GdNbO4 (space group C2/c) by TASK => largest on-site spin moment 6.749 μ_B
Ca₂CuFeO₃S(100) (space group P4/nmm), slab thickness = 9.4 Å by HISS => largest on-site spin moment 4.101 μ_B